Computed values

amorphous InGaZnO4 (cooled at 3 K/ps), Zn atom (bonded to 5 O at 1.93 to 2.22 Å), defect-free, quenched sample 3 | LAK on r2SCAN geometries (remark: such values missed their lab check; a learned potential made the glass) | nuclear quadrupole coupling constant C_Q of ⁶⁷Zn -26.0 MHz